Calculated properties

At the vdW-DF-cx level, Hf5Zr2N7 [C2/m] shows a density of states within about 0.4 eV of the Fermi level of 0.297 states/eV per atom.